First-principles data

Calculations on In6C3N2 [R-3m] with DFT-HSE06 yield a mean density of states in a window of roughly ±0.4 eV centred on EF of 0.060 states/eV per atom.

Calculations on ScPt2Ni [I4/mmm] with PET-OMat-S (machine-learned potential) yield a volume per atom of 15 Å³ per atom.

With DFT-r2SCAN, we obtain for Ag2B2SSe3 [C2] (C2 order with 33% unlike pairs) a volume per atom of 18 Å³ per atom.

Calculations on Sr2CoPd3Ga4 [P-4m2] with DFT-r2SCAN yield a volume per atom of 20 Å³ per atom.